DFT results

Formula & Case & Method & Remark & C_Q(⁷¹Ga) [MHz] \\
\hline
amorphous Ga-Zn-O with Ga:Zn = 2:1 & Ga atom (bonded to 4 O at 1.78 to 1.92 Å), defect-free, quenched sample 6 & LAK on r2SCAN geometries & such values missed their lab check; a learned potential made the glass & -29.6 \\
amorphous In-Ga-O with In:Ga = 1:5 & Ga atom (bonded to 4 O; 2.52 Å from the defect) at interstitial H (charge +1; as a hydroxyl; nearest metals Ga at 2.5 Å, In at 2.6 Å, Ga at 2.6 Å, In at 2.6 Å and Ga at 2.7 Å) & HSE06 on r2SCAN geometries & such values missed their lab check; a learned potential made the glass & 23.0 \\